## trigonal Nb₄Ge₃ (space group P3̄1m)
DFT (r2SCAN) results
enthalpy of formation: -0.49 eV/atom